Computed values

- VK2Cl3F in No. 71, (010) slab, slab thickness = 4.9 Å: PET-OMat-S+D3(BJ) (machine-learned potential) (remark: not the ground state) surface formation energy 0.35 J/m^2